DFT results

DFT (r2SCAN) run on YInAl (P63/mmc), (11-20) surface finished: vacuum work function = 4.2 eV
r²SCAN+rVV10 run on Sn2Cu3Sb (P63/mmc), (10-10) surface finished: vacuum work function = 4.6 eV
DFT (r2SCAN) run on Ga2Mo2C (P63/mmc), (0001) surface finished: vacuum work function = 4.6 eV
r²SCAN+rVV10 run on PtTe8 (Fmmm), (013) surface finished: vacuum work function = 4.7 eV